At the rev-vdW-DF2//r2SCAN+rVV10 level, FC6H4NH2 adsorbed on amorphous Si3N4 with 4.3 NH2 and 4.3 NH per 100 Å² of surface (supercell area of 1.16 nm²) (remark: not checked against measurements; one patch of a glass that a learned potential made; the reference surface relaxed to a lower form; the slab has a lower form) shows an adsorption energy of the intact molecule, negative when bound of -0.84 eV.

According to rev-vdW-DF2//r2SCAN+rVV10, H2 adsorbed on a full inhibitor layer of (dimethylamino)trimethylsilane (bound by SiMe3(NMe2) + H* → SiC3H9* + C2H7N; 0.7 per nm²) on SiOCH model surface of methylated a-SiO2 (2.8 Si-CH3/nm², 1.4 OH/nm²) (supercell area of 1.45 nm²) (remark: r2SCAN+rVV10 missed its lab check on layers' densities and losses; one patch of a glass that a learned potential made; the slab may have a lower form) has an adsorption energy of the intact molecule, negative when bound of -0.04 eV.

According to optB88-vdW//r2SCAN+rVV10, H2O adsorbed on a full inhibitor layer of butanal (bound by butanal → C4H7O* + ½ H2; 3.8 per nm²) on clean Ru(0001) (supercell area of 1.57 nm²) (remark: r2SCAN+rVV10 missed its lab check on layers' densities and losses; includes a rearrangement of the surface) has an adsorption energy of the intact molecule, negative when bound of -0.35 eV.

According to r2SCAN+rVV10, MoCl5 adsorbed on a full inhibitor layer of butanethiol (bound by BuSH + OH* → C4H9S* + H2O; 4.1 per nm²) on amorphous WO3 with 4.1 × 10¹⁴ OH/cm² (model of W native oxide) (supercell area of 1.46 nm²) (remark: not checked against measurements; one patch of a glass that a learned potential made) has an adsorption energy of the intact molecule, negative when bound of -0.67 eV.

According to rev-vdW-DF2//r2SCAN+rVV10, Mo(CO)6 adsorbed on a full inhibitor layer of ethanethiol (bound by EtSH → C2H5S* + ½ H2; 6.1 per nm²), less one molecule per cell, on clean W(110) (supercell area of 1.48 nm²) (remark: not checked against measurements) has an adsorption energy of the intact molecule, negative when bound of -0.22 eV.

According to rev-vdW-DF2//r2SCAN+rVV10, tetrakis(ethylmethylamido)hafnium adsorbed on bare amorphous HfO2 substrate (supercell area of 1.19 nm²) (remark: this method missed its lab check on desorption; crowded by its periodic images; one patch of a glass that a learned potential made; the adsorbed molecule has a nearly broken bond) has an adsorption energy of the intact molecule, negative when bound of -3.05 eV.

At the r2SCAN+rVV10 level, tricarbonyl(trimethylenemethane)ruthenium adsorbed on a full inhibitor layer of bis(dimethylamino)dimethylsilane (bound by SiMe2(NMe2)2 → SiC6H17N2* + ½ H2; 2.0 per nm²), less one molecule per cell, on clean Mo(110) (supercell area of 1.54 nm²) (remark: not checked against measurements; the adsorbed molecule has taken so much charge that it has all but reacted; the inhibitors move aside, over an unknown barrier) shows an adsorption energy of the intact molecule, negative when bound of -5.38 eV.

At the r2SCAN+rVV10 level, WF6 adsorbed on a full inhibitor layer of acetic acid (bound by AcOH → C2H3O2* + ½ H2; 5.6 per nm²) on bare TiN(100) (1.78 nm² cell) (remark: not checked against measurements; its electronic state is in doubt; the adsorbed precursor is ionized, so this holds only at about one per cell) shows an adsorption energy of the intact molecule, negative when bound of -1.05 eV.

At the rev-vdW-DF2//r2SCAN+rVV10 level, tetrakis(dimethylamido)hafnium adsorbed on a full inhibitor layer of pyridine (bound by pyridine → C5H4N* + ½ H2; 4.7 per nm²), less one molecule per cell, on clean Cu(111) (supercell area of 1.48 nm²) (remark: not checked against measurements) shows an adsorption energy of the intact molecule, negative when bound of -0.77 eV.

According to optB88-vdW//r2SCAN+rVV10, Mo(CO)6 adsorbed on a full inhibitor layer of hexafluoroacetylacetone (enol) (bound by Hhfac + OH* → C5HO2F6* + H2O; 2.7 per nm²) on amorphous Al2O3 with 7.2×10¹⁴ OH/cm² (supercell area of 1.11 nm²) (remark: not checked against measurements; one patch of a glass that a learned potential made; the slab has a lower form) has an adsorption energy of the intact molecule, negative when bound of -0.69 eV.